Calculated properties

formula, symmetry, system, theory, remark, result
chlorinated α-Al₂O₃(0001) surface holding 5.1 bridging OH and 5.1 terminal Cl per nm², -, "C atom (in C4H13N2Si; bonded to 3 H and N; C-N 1.45 Å; one of 2 alike) of the adsorbed product of the step O-H* + SiH(NMe2)3 → O-SiH(NMe2)2* + HNMe2, coverage 0.73 per nm²", PBEsol ΔSCF on r2SCAN+rVV10 geometries, "its lab check passed, but had no case like this; the product may have lower forms", "C 1s core-level binding energy (CLBE, from the surface's pre-adsorption vacuum level, aligned to one measured peak) 291.94 eV"
SiO₂/GaN system (polar GaN orientations), -, O atom (bonded to 3 Ga at 1.96 to 2.03 Å; 0.1 Å from the defect's centre; 1.3 Å into the GaN from the interface at the Ga face (0001) of GaN) at an N vacancy (charge +1; 1.3 Å into the GaN from the interface at the Ga face (0001) of GaN) in a stack, r2SCAN ΔSCF on HSE06 geometries, atoms' shifts narrowly missed their lab check; one small model of the interface; atoms move off their sites; includes this model's interface dipole, "O 1s core-electron binding energy shift (ΔCEBE), zeroed at the interior average of the amorphous SiO₂ film without the defect 0.22 eV"
Si in place of Hf at the 180° domain wall on (010) in polar orthorhombic (Pca21) Hf0.5Zr0.5O2, -, "with the tetragonal pattern reversed and the polar layers in register, which is locally Pbca, cations ordered in planes that alternate along c, at +1% biaxial strain across the polar axis, charge 0, defect at (0, 0, 0) of the non-polar parent's cell, one defect per 53 Å² of wall", LDA on r2SCAN+rVV10 geometries, not checked against measurements, "trapping energy of the defect at the domain wall, positive if attractive -0.027 eV; absolute energy difference between the two domains 0.002 eV"
α-cristobalite SiO₂(101) (4.9 F/nm²) with 0.6 HF/nm² added, -, "recoil ejection of OH from the surface, kick along the outward normal to the group OH as a whole, which has 1 O-Si bond to the surface and whose O lies 0.61 Å below the highest atom, 1.63 nm² cell at 0 K", r²SCAN, -, length of the O-Si bond anchoring it to the surface prior to recoil 1.61 Å; O-H bond length within the group before the kick 0.96 Å; summed Bader atomic charges of the moiety before the momentum kick -0.77 e; atoms-in-molecules (AIM) charge on the kicked O before the impulse -1.44 e; average QTAIM charge of the Si atoms directly bonded to it before the impulse 3.24 e
wurtzite Al₀.₆₇Sc₀.₃₃N(0001) film sandwiched between two Al(111) electrodes under short-circuit boundary conditions, -, "8 cation planes thick, ordered alloy with zigzag chains of the rarer cation, fcc Al strained to fit the film, abrupt single-domain model, polarized from bottom to top, with one N vacancy in the outermost layer at the bottom interface, one per 55 Å², neutral cell, planes counted from the interface that the polarization points away from", r2SCAN+rVV10, not checked against measurements; an electrode reconstructed, mean cation Bader charge q_Bader in cation plane 7 2.23 e; mean cation Bader charge q_Bader in cation plane 8 2.05 e
As-vacancy defect near the interface of pseudomorphically strained Al₀.₂₅Ga₀.₇₅As on GaAs(001), -, "3.5 Å into the GaAs from interface 1, at a site bonded to 4 Ga", r²SCAN, one site in one model; one charge is only metastable; the same calculation in HSE06 missed its lab check, (+3/+2) charge transition level above the VBM of GaAs -0.16 eV; (+3/+1) charge transition level above the VBM of GaAs -0.28 eV; (+2/+1) charge transition level above the VBM of GaAs -0.40 eV
reaction W(CO)6(g) + 9/2 N2H4(g) → W(s) + 6 HCN(g) + 3/2 N2(g) + 6 H2O(g), -, -, ωB97M(2) with measured sublimation enthalpies, the same calculation in ωB97M-V missed its lab check, reaction enthalpy ΔH at T = 298 K -0.70 eV
cubic diamond (carbon), -, "Ag on a lattice site (AgC), charge +1, spin 1, about C3v symmetry, nucleus: C with 4 C at 1.53 to 1.55 Å, 2.29 Å from the atom with the most spin, mean of 3 alike", HSE, -, isotropic ¹³C hyperfine coupling constant 12.4 MHz; anisotropic ¹³C HFC A_aniso (A∥ = A_iso + 2A_aniso) 1.87 MHz; net spin within the atom's Voronoi cell 0.028 electrons; s-projected spin magnetization within the atom's PAW sphere 0.004 electrons; p contribution to the site's PAW-sphere spin magnetisation 0.017 electrons
reaction SiHCl₃* → SiCl₃* + H* on Si-terminated PtSi(011) (axes b < a < c) precovered with 17.7 Pt per nm², -, 1.58 nm² cell, harmonic transition-state theory on rev-vdW-DF2, "this method missed its lab check on clean surfaces' barriers; the saddle is mainly another motion than the bond's breaking; may be too fast, as any rise to the separated fragments isn't counted", log10 of the reaction probability per incident gas molecule at 300 °C 0.0
S₃SeZn₄, P4̄3m, "Ni in an interstitial position (Niᵢ), an ordered alloy", G0W0@r2SCAN + r2SCAN relaxation energies, a lower state may be missing; less sure for a partly filled d or f shell; the host's gap may be too narrow; not converged with the cell's size; not checked against measurements, (0/+1) level relative to the valence band maximum 2.04 eV
beta-trisilicon tetranitride, -, "Pd incorporated on the Si sublattice (PdSi), charge -3, spin 1/2, about C1 symmetry, nucleus: N with 3 Si at 1.72 to 1.80 Å, 3.03 Å from the atom with the most spin", r2SCAN on HSE06 geometries, -, ¹⁴N nuclear quadrupole coupling constant -2.15 MHz; net spin within the atom's Voronoi cell 0.008 electrons
a bilayer of MoSSe (S-Mo-Se from the bottom) on MoSSe (Se-Mo-S from the bottom) sliding from AbA BcB to AbA CaC stacking, -, "at -4% biaxial strain, sites lettered from the bottom, anions in capitals", optB86b-vdW, not checked against measurements; sensitive to the choice of valence shells, interlayer binding energy per unit area 25.71 meV Å⁻²; E_barrier for interlayer sliding 14.33 meV per unit cell; activation energy per unit area for layer sliding 1.726 meV Å⁻²; τ_max for interlayer sliding 490 MPa
a shorted capacitor of wurtzite Al0.67Sc0.33N (0001) on Mo(110) and under Ru(0001), -, "8 cation planes thick, ordered alloy with zigzag chains of the rarer cation, bcc Mo and hcp Ru strained to fit the film, abrupt single-domain model, polarized toward the top interface", TASK on r2SCAN+rVV10 geometries, not checked against measurements, out-of-plane electric field Ez inside the film (negative if antiparallel to P) 3.4 MV/cm
vanadium aluminium carbide, P6₃/mmc, Ir incorporated on the Al sublattice (Ir_Al), PBEsol on r2SCAN geometries, not checked against measurements, "defect formation energy of dissolved Ir, chemical potentials fixed by bulk Ir and bulk Al 0.05 eV"
amorphous In-Ga mixed oxide with a molar In-to-Ga ratio of 1:5, -, "O atom (bonded to 1 In and 2 Ga at 1.88 to 2.08 Å), defect-free, quenched sample 8", r²SCAN, such values missed their lab check; a learned potential made the glass, ¹⁷O C_Q 6.16 MHz; electric field gradient asymmetry parameter 0.16
Ag_i in amorphous Si₂N₂O, -, "charge -1, Fermi level at mid-gap, mean over cells' lowest sites", HSE06 on r2SCAN geometries, not checked against measurements; a learned potential made the glass; the guest binds to a flaw of the glass in some cells, solution energy relative to a free Ag atom 0.03 eV
amorphous In-Ga-Zn-O (In:Ga:Zn = 2:3:1), -, "O atom (bonded to 2 Ga at 1.83 to 1.89 Å), defect-free, quenched sample 7", HSE06 on r2SCAN geometries, such values missed their lab check; a learned potential made the glass, ¹⁷O C_Q -4.75 MHz
monoclinic hafnium dioxide, P2₁/c, "Br incorporated on the O sublattice (BrO), charge 0, spin 1/2, on the O site with 3 Hf at a mean 2.08 Å, about C1 symmetry, nucleus: Hf with 6 O at 2.08 to 2.24 Å and 1 Br at 2.49 Å, with the most spin", PBEsol on HSE06 geometries, -, net spin within the atom's Voronoi cell 0.283 electrons
amorphous In-Zn mixed oxide with a molar In-to-Zn ratio of 1:2, -, "Zn atom (bonded to 4 O; 2.42 Å from the defect) at interstitial H (charge -1; as a hydroxyl; nearest metals Zn at 2.4 Å, Zn at 2.4 Å, Zn at 2.4 Å, Zn at 2.4 Å and In at 2.5 Å)", r²SCAN, "such values missed their lab check; a learned potential made the glass; it may ionize in a larger cell; metals trap two of the electrons, and in HSE06 such forms are almost never as stable as charge +1", QCC C_Q for Zn-67 19.0 MHz; electric field gradient asymmetry parameter 0.58
amorphous In-Ga-Zn oxide (In:Ga:Zn = 1:1:2), -, "Zn atom (bonded to 5 O at 1.97 to 2.45 Å), defect-free, quenched sample 7", HSE06 on r2SCAN geometries, such values missed their lab check; a learned potential made the glass, QCC C_Q for Zn-67 17.4 MHz
interstitial B at the NiAl(110)/N-terminated wurtzite AlN(0001̄) coincidence interface, -, "most stable site, one solute atom per 0.93 nm², matched at 8:11 surface cells, rotated by 12.4°, AlN strained by 3.7% and -2.7%", r²SCAN, "an idealized interface, with no sites tried inside the AlN", shortest B–Ni interatomic distance involving the solute 1.97 Å; shortest B–Al interatomic distance involving the solute 2.37 Å; Bader charge on the B solute atom -0.47 e; Voronoi volume of the B solute 9.3 Å3
amorphous In-Ga-Zn-O (In:Ga:Zn = 10:1:1), -, "H atom (of a hydroxyl; nearest O at 0.986 and 1.72 Å; its O has In at 2.17 Å (which has 6 O), In at 2.27 Å (5 O), Zn at 2.34 Å (5 O)) at interstitial H (charge -1; as a hydroxyl; nearest metals Ga at 2.4 Å, In at 2.6 Å, In at 2.7 Å, In at 2.7 Å and In at 3.2 Å)", LAK on r2SCAN geometries, "such values missed their lab check, which had only other elements; a learned potential made the glass; metals trap two of the electrons, and in HSE06 such forms are almost never as stable as charge +1; includes a lasting rearrangement of the glass", electric quadrupole coupling constant C_Q of the ²H nucleus 0.220 MHz; electric field gradient asymmetry parameter 0.02
amorphous In-Zn oxide (In:Zn = 5:1), -, "O atom (bonded to 4 In at 2.09 to 2.22 Å), defect-free, quenched sample 3", r²SCAN, such values missed their lab check; a learned potential made the glass, ¹⁷O C_Q -2.79 MHz; electric field gradient asymmetry parameter 0.69
reaction Si2Cl6* → SiCl2SiCl3* + Cl* on Si-terminated IrSi(011) (axes b < a < c) precovered with 3.8 PF3 per nm², -, 1.57 nm² cell, harmonic transition-state theory on optB88-vdW//rev-vdW-DF2, "the same calculation in rev-vdW-DF2 missed its lab check on clean surfaces' barriers; the saddle has no imaginary mode on a rigid slab; the saddle is mainly another motion than the bond's breaking; may be too fast, as any rise to the separated fragments isn't counted", log10(kf/s⁻¹) at 200 °C -2.1; log10(kf/s⁻¹) at 300 °C 0.4; log10(kf/s⁻¹) at 400 °C 2.1; log10 of the unblocked reaction probability per gas-surface encounter at 300 °C (no blocking by the layer) -10.4